amorphous SiO2 film surface with an areal OH density of 4.1/nm², reaction O-H* + Hf(OtBu)4 → O-Hf(OtBu)3* + tBuOH (Hf(OtBu)4 = tetrakis(tert-butoxo)hafnium) at a full inhibitor layer of trimethoxy(propyl)silane (bound by Si(nPr)(OMe)3 + H* → SiC5H13O2* + CH4O; 2.8 per nm²), less one molecule per cell,, at a gas pressure of 10 Pa, in a 1.45 nm² simulation cell | transition-state theory on HSE06-D3(BJ)//r²SCAN+rVV10 (remark: not checked against measurements; one patch of a glass that a learned potential made; the slab has a lower form; with estimated vibrations) | log10(k_−1/s⁻¹) for the reverse step at 250 °C: 10.8 | log10 of the probability of reaction per gas-surface collision at 250 °C: -21.4